Calculated properties

1. IrCo₇Ni₂ in C2/m, (100) slab, 6.2 Å film: DFT-LDA (remark: doubtful: it includes the strain energy of another functional's geometry) surface energy σ 3.57 J/m^2
2. Sc₂Ni₃Zn in P6₃/mmc, (101̄0) slab, 12.9 Å film: r²SCAN surface energy σ 1.87 J/m^2
3. LiBaP in P6₃/mmc, (112̄0) slab, 11.2 Å film: GGA-PBEsol surface energy σ 0.81 J/m^2
4. L12 PtNi3 in Pm-3m, (311) surface, 5.4 Å film: r²SCAN surface energy σ 2.30 J/m^2
5. VMoF6 in R-3, (10-10) surface, 7.4 Å film: r²SCAN surface energy σ 0.96 J/m^2
6. Mg5Sb in Cmmm, (100) surface, 6.6 Å film: PBEsol+D3(BJ) (remark: doubtful: it includes the strain energy of another functional's geometry) surface energy σ 0.98 J/m^2
7. BaSbO₂Cl in Cmcm, (100) slab, 5.8 Å film: r²SCAN surface energy σ 0.71 J/m^2
8. Ga2BN2P in Imm2, (100) surface, 8.0 Å film: GGA-PBEsol surface energy σ 1.28 J/m^2
9. SrPtZn in P6̄2m, (101̄0) slab, 12.5 Å film: r2SCAN+SOC surface energy σ 0.86 J/m^2
10. CrPdAs in Pnma, (001) slab, 15.1 Å film: vdW-DF (remark: doubtful: it includes the strain energy of another functional's geometry) surface energy σ 1.00 J/m^2
11. VIrGa in P-62m, (10-10) surface, 6.2 Å film: r²SCAN (remark: doubtful: the cells may be in different spin or electronic states, so their differences needn't come from the stated change) surface energy σ 2.27 J/m^2
12. U2SbAsSe2 in P21/m, (010) surface, 8.0 Å film: DFT-LDA (remark: doubtful: it includes the strain energy of another functional's geometry) surface energy σ 1.23 J/m^2
13. Rh₈Pt in I4/mmm, (100) slab, 8.1 Å film: TM (remark: doubtful: it includes the strain energy of another functional's geometry) surface energy σ 3.05 J/m^2
14. ScTiSnN in P6₃mc, (112̄0) slab, 7.9 Å film: DFT-LDA (remark: doubtful: it includes the strain energy of another functional's geometry) surface energy σ 1.84 J/m^2
15. CdZn₃Se₂Te₂ in R3m, (112̄0) slab, 10.5 Å film: vdW-DF3-opt1 (remark: doubtful: it includes the strain energy of another functional's geometry) surface energy σ 0.40 J/m^2
16. MnFe2Ni3 in C2/m, (100) surface, 14.9 Å film: DFT-LDA (remark: doubtful: it includes the strain energy of another functional's geometry) surface energy σ 3.04 J/m^2
17. LaYS₃ in P2₁/m, (100) slab, 15.6 Å film: r²SCAN surface energy σ 0.59 J/m^2
18. hcp Sn, (112̄0) slab, 11.8 Å film: vdW-DF2 (remark: doubtful: it includes the strain energy of another functional's geometry) surface energy σ 0.28 J/m^2; vs expt.: Sn (I41/amd): mean surface energy 0.673 J/m² (at melting point, in vacuum, zero creep)
19. PtPdCu₂ in Fm3̄m, (110) slab, 8.4 Å film: GGA-PBEsol surface energy σ 1.83 J/m^2
20. Fe₄Ni in R3̄m, (101̄1) slab, 8.4 Å film: r²SCAN surface energy σ 2.40 J/m^2
21. K₂SCl₄Br₂ in I4/m, (101) slab, 5.7 Å film: HSE surface energy σ 0.06 J/m^2
22. CaNi₂In₂ in C2/m, (010) slab, 11.9 Å film: DFT-LDA (remark: doubtful: it includes the strain energy of another functional's geometry) surface energy σ 1.21 J/m^2
23. Ba₂AuSe in Cmcm, (100) slab, 11.3 Å film: r2SCAN+D3(BJ)+SOC (remark: doubtful: it includes the strain energy of another functional's geometry) surface energy σ 0.74 J/m^2
24. NbRhAu in I4mm, (110) surface, 11.9 Å film: PET-MAD-S 1.6 (machine-learned potential) surface energy σ 1.78 J/m^2
25. Pd₂InGa in P4/mmm, (110) slab, 10.9 Å film: r²SCAN surface energy σ 0.89 J/m^2
26. Sc₂AsS in R3̄m, (112̄0) slab, 7.5 Å film: r²SCAN surface energy σ 1.30 J/m^2
27. Ba₂Sr₇ in P3̄m1, (0001) slab, 12.3 Å film: GGA-PBEsol surface energy σ 0.47 J/m^2
28. HfTaC₂ in P4/nmm, (110) slab, 4.5 Å film: MACE-MPA-0 (machine-learned potential) surface energy σ 2.01 J/m^2
29. Sr₂MnO₃Cl in P4/nmm, (100) slab, 9.6 Å film: HSE (remark: doubtful: it includes the strain energy of another functional's geometry) surface energy σ 0.75 J/m^2
30. Y₃RhPd₂InSn₂ in Amm2, (010) slab, 13.3 Å film: GGA-PBEsol surface energy σ 1.43 J/m^2
31. Ba2YS3 in C2/m, (010) surface, 18.9 Å film: SevenNet-l3i5 (machine-learned potential) surface energy σ 0.62 J/m^2
32. RbAuS₂ in Cmcm, (100) slab, 5.7 Å film: HSE surface energy σ 0.15 J/m^2